r2SCAN run on zinc-blende CdTe (space group F-43m), vacancy of Te next to a vacancy of Te, charge +2, atom: Cd with 3 Te at 2.74 to 2.78 Å, 3.6 Å from the defect finished: Cd Bader charge q (ground state) = 0.57 e, defect-induced change in the Bader charge on cadmium = -0.03 e